DFT results

- Mg3BN3 (P4/mmm), +1.5% uniaxial strain along [001]: DFT-PBEsol elastic strain energy 1.787 meV/atom, tension-positive uniaxial stress 3.699 GPa
- Co4Ni (Immm, orthorhombic), +2% biaxial strain in the (100) plane: vdW-DF-cx magnetization M 1.41 Bohr magnetons per atom
- CuInSbTe4 (Imma): hybrid DFT (HSE06) V/N 30.5 A^3/atom
- cubic perovskite BaSiO3: WC m_e* 0.23 mₑ